Simulation summary

RPBE on r2SCAN geometries predicts that Ga(i) diffusion in NTa (space group No. 189) (remark: not checked against measurements) has an Em along [001] of 2.96 eV, an upper limit on the migration energy for diffusion in all three dimensions of 3.06 eV, an energy cost of the true interstitial over the most stable form, where it replaces a host atom on its site of 1.73 eV and an Em for the direct interstitial mechanism, solute never residing on a host site of 1.23 eV.
r2SCAN meta-GGA gives Co(i) diffusion in hafnon (HfO4Si) (path: the lowest for long-range travel along one line, charge 0) (remark: not checked against measurements) a migration energy of 0.53 eV.
r2SCAN meta-GGA gives Bi diffusion by exchange with a vacancy in CZr (space group No. 225) (on Zr's site, paired with a vacancy of Zr) (remark: not checked against measurements; an upper bound; a lower path may be missing; activation energies built on it missed their lab check) a barrier to long-range 3D migration of 5.83 eV and a peak energy of the highest impurity–vacancy exchange step, measured from the most strongly bound impurity–vacancy pair of 4.20 eV.
PBEsol on r2SCAN geometries predicts that Sb(i) diffusion in C2SiTi3 (space group No. 194) (remark: not checked against measurements; a lower path may be missing) has a migration barrier within the (001) plane of 1.63 eV and a highest saddle-point energy along the Sb diffusion path relative to bulk Sb of 2.95 eV.
PBEsol on r2SCAN geometries predicts that Rh migration by the vacancy mechanism in TaC (space group Fm-3m) (on C's site, paired with a vacancy of C) (remark: not checked against measurements; activation energies built on it missed their lab check) has a barrier to long-range 3D migration of 3.03 eV and a peak energy of the highest impurity–vacancy exchange step, measured from the most strongly bound impurity–vacancy pair of 2.19 eV.
optB86b-vdW on r2SCAN geometries gives Y migration by the vacancy mechanism in Ir (space group Fm-3m) (on Ir's site, paired with a vacancy of Ir) (remark: not checked against measurements) a barrier to long-range 3D migration of 2.41 eV, a peak energy of the highest impurity–vacancy exchange step, measured from the most strongly bound impurity–vacancy pair of 0.87 eV and a vacancy–solute binding energy, positive for attraction of 0.39 eV.
PBEsol on r2SCAN geometries gives Rh diffusion by exchange with a vacancy in Al2Pt (space group No. 225) (on Al's site, paired with a vacancy of Al) (remark: not checked against measurements; activation energies built on it missed their lab check) a barrier to long-range 3D migration of 2.10 eV and a peak energy of the highest impurity–vacancy exchange step, measured from the most strongly bound impurity–vacancy pair of 2.16 eV.
RPBE on r2SCAN geometries predicts that Ta migration by the interstitial mechanism in Mo3Si (space group Pm-3n) (remark: not checked against measurements) has a barrier to long-range 3D migration of 2.06 eV, a highest saddle-point energy along the Ta diffusion path relative to bulk Ta of 8.72 eV, an energy cost of the true interstitial over the most stable form, where it replaces a host atom on its site of 1.58 eV and an Em for the direct interstitial mechanism, solute never residing on a host site of 0.93 eV.
RPBE on r2SCAN geometries predicts that Ru diffusion by exchange with a vacancy in Ag (space group No. 225) (on Ag's site, paired with a vacancy of Ag) (remark: not checked against measurements) has a barrier to long-range 3D migration of 1.10 eV, a peak energy of the highest impurity–vacancy exchange step, measured from the most strongly bound impurity–vacancy pair of 1.10 eV and a vacancy–solute binding energy, positive for attraction of 0.01 eV.
PBEsol on r2SCAN geometries gives Au diffusion by exchange with a vacancy in CMo2 (space group No. 60) (on Mo's site, paired with a vacancy of Mo, axes a < c < b) (remark: not checked against measurements; activation energies built on it missed their lab check) an Em along [001] of 3.01 eV, an upper limit on the migration energy for diffusion in all three dimensions of 3.08 eV and a peak energy of the highest impurity–vacancy exchange step, measured from the most strongly bound impurity–vacancy pair of 2.76 eV.
r2SCAN meta-GGA predicts that Ca diffusion by exchange with a vacancy in AlRh (space group No. 221) (on Rh's site, paired with a vacancy of Rh) (remark: not checked against measurements; an upper bound; activation energies built on it missed their lab check) has a barrier to long-range 3D migration of 3.64 eV and a peak energy of the highest impurity–vacancy exchange step, measured from the most strongly bound impurity–vacancy pair of 1.86 eV.
PBEsol on r2SCAN geometries predicts that Be diffusion by exchange with a vacancy in Hf (space group No. 194) (on Hf's site, paired with a vacancy of Hf) (remark: not checked against measurements) has a migration barrier within the (001) plane of 0.87 eV, an upper limit on the migration energy for diffusion in all three dimensions of 0.99 eV, a peak energy of the highest impurity–vacancy exchange step, measured from the most strongly bound impurity–vacancy pair of 0.87 eV and a vacancy–solute binding energy, positive for attraction of -0.02 eV.
PBEsol on r2SCAN geometries gives Ag(i) diffusion in NV2 (space group No. 162) (remark: not checked against measurements) a migration barrier within the (001) plane of 1.58 eV, a barrier to long-range 3D migration of 3.23 eV and a highest saddle-point energy along the Ag diffusion path relative to bulk Ag of 8.51 eV.
optB86b-vdW on r2SCAN geometries gives Nb migration by the interstitial mechanism in RuSi (space group Pm-3m) (remark: not checked against measurements; a lower path may be missing) a migration barrier within the (100) plane of 2.27 eV, a barrier to long-range 3D migration of 2.29 eV, a highest saddle-point energy along the Nb diffusion path relative to bulk Nb of 8.75 eV and an Em for the direct interstitial mechanism, solute never residing on a host site of 1.19 eV.
r2SCAN meta-GGA gives in-plane diffusion of the B interstitial within the (113) twin boundary in C54 TiSi2 (with a the shortest axis and c the longest) (remark: not checked against measurements) an activation energy for migration along [1-10] of 1.30 eV, an in-plane diffusion barrier ⊥ [1-10] of 1.65 eV, a lowest-direction migration energy relative to bulk of -0.41 eV and a migration barrier in the easiest direction minus the bulk's, plus the segregation energy of -1.15 eV.
r2SCAN meta-GGA predicts that Fe migration by the interstitial mechanism in TaB2 (space group P6/mmm) (remark: not checked against measurements; the ideal crystal is unstable in this method) has a migration barrier within the (001) plane of 2.98 eV, an upper limit on the migration energy for diffusion in all three dimensions of 3.30 eV, a highest saddle-point energy along the Fe diffusion path relative to bulk Fe of 7.82 eV, an energy cost of the true interstitial over the most stable form, where it replaces a host atom on its site of 2.67 eV and an Em for the direct interstitial mechanism, solute never residing on a host site of 0.31 eV.
RPBE on r2SCAN geometries predicts that Mn(i) diffusion in N3Nb4 (space group No. 139) (remark: not checked against measurements; a lower path may be missing) has a barrier to long-range 3D migration of 2.25 eV and a highest saddle-point energy along the Mn diffusion path relative to bulk Mn of 6.19 eV.
PBEsol on r2SCAN geometries predicts that Ge diffusion by exchange with a vacancy in IrO2 (space group No. 136) (on Ir's site, paired with a vacancy of Ir) (remark: not checked against measurements; activation energies built on it missed their lab check) has an Em along [1-10] of 4.70 eV, an upper limit on the migration energy for diffusion in all three dimensions of 4.70 eV and a peak energy of the highest impurity–vacancy exchange step, measured from the most strongly bound impurity–vacancy pair of 3.26 eV.
r2SCAN meta-GGA predicts that Ta migration by the vacancy mechanism in NbB2 (space group P6/mmm) (on Nb's site, paired with a vacancy of Nb) (remark: not checked against measurements; the ideal crystal is unstable in this method; activation energies built on it missed their lab check) has a migration barrier within the (001) plane of 6.23 eV, an upper limit on the migration energy for diffusion in all three dimensions of 8.46 eV and a peak energy of the highest impurity–vacancy exchange step, measured from the most strongly bound impurity–vacancy pair of 6.23 eV.
optB86b-vdW on r2SCAN geometries gives Ti diffusion by exchange with a vacancy in NbSi2 (space group No. 180) (on Nb's site, paired with a vacancy of Nb) (remark: not checked against measurements; an upper bound; activation energies built on it missed their lab check) an Em along [001] of 4.58 eV, an upper limit on the migration energy for diffusion in all three dimensions of 4.89 eV and a peak energy of the highest impurity–vacancy exchange step, measured from the most strongly bound impurity–vacancy pair of 4.07 eV.
HSE06 hybrid DFT predicts that Ar(i) diffusion in anatase O2Ti (path: the lowest for long-range travel, charge 0) (remark: not checked against measurements) has a migration energy of 0.56 eV.
optB86b-vdW on r2SCAN geometries gives Be migration by the vacancy mechanism in HfB2 (space group P6/mmm) (on Hf's site, paired with a vacancy of Hf) (remark: not checked against measurements; activation energies built on it missed their lab check) a migration barrier within the (001) plane of 4.81 eV and a peak energy of the highest impurity–vacancy exchange step, measured from the most strongly bound impurity–vacancy pair of 4.81 eV.
DFT (PBEsol) predicts that diffusion of the pair of substitutional Ag and a vacancy on Ni sites along the Σ5 (310)[001] symmetric tilt grain boundary in CsCl-type NiAl (remark: not checked against measurements; a lower path may exist) has an activation energy for migration along [001] of 2.09 eV.
DFT (PBEsol) gives Ni(i) diffusion in cubic O3Y2 (path: the lowest for long-range travel, charge 0) (remark: not checked against measurements) a migration energy of 1.56 eV, a migration volume (positive if pressure raises the barrier) of -3.5 Å³, a lowest slope of migration energy vs. tensile biaxial strain in the (001) plane among hop orientations of -11 meV/%, a rate of change of the diffusion barrier with equibiaxial tensile strain in the (001) plane, highest value over orientations of 59 meV/%, a min. dE_m/dε over orientations (uniaxial stress ∥ [110], tensile ε > 0) of -24 meV/% and a maximum strain derivative of the migration barrier over orientations, uniaxial stress along [110] (tensile strain positive) of 62 meV/%.